formula; space group; system; theory; remark; calculated band-gap energy [eV]
Cs2MoI3Br3; P-3m1, no. 164; -; r²SCAN; -; 0.00
FeNi7B4; Cmm2, no. 35; sheared by +3% between the [001] and [010] axes; r²SCAN; -; 0.00
Ga3Al3P4N2; P3m1, no. 156; -; r2SCAN+rVV10; -; 0.24
Rb2Al2Se3S; Pm, no. 6; -; TPSSh; -; 3.85
trifluoroiodomethane (CIF3); Cmc21, no. 36; -0.75% biaxial strain parallel to (010); HSE06+D3; -; 4.69
Hf4InSn; Cmmm; -; PBEsol; -; 0.00
ScPt6Bi; P4/mmm, no. 123; -; BEEF-vdW; -; 0.00
C5H10N2O5; C2/c, no. 15; at 1 GPa; DD-r2SCANH; -; 8.85
TiRuNi3Al3; Amm2, no. 38; uniaxial [100] strain of -0.8%; r²SCAN; -; 0.00
tantalum disulfide (TaS2); -; 2D sheet, -2.4% in-plane uniaxial strain perpendicular to the shortest lattice vector; r²SCAN; -; 0.00
VNbO5; P4/nmm, no. 129; uniaxial [100] strain of +0.75%; HSE06+D3(BJ); -; 2.77
YPd2Pb2; I4/mmm, no. 139; -; HSE06; -; 0.00
lanthanum diphosphide (LaP2); Fm-3m, no. 225; -; HSE06; -; 0.00
MgHg4S2Se3; R3m, no. 160; same cell size and shape as MgCd4S2Se3; PBEsol; -; 0.00
MnAu3; I4/mmm, no. 139; -; HSE06; not the ground state; 0.00
CdAl4Sb4Te; R3m; -; r2SCANh; -; 1.97